Computed values

[WC] MgZnSnO₄ [Cm] (remark: doubtful: it includes the strain energy of another functional's geometry): E_f = -1.91 eV per atom
[SCAN] AgAl [Cmmm]: E_f = 0.04 eV per atom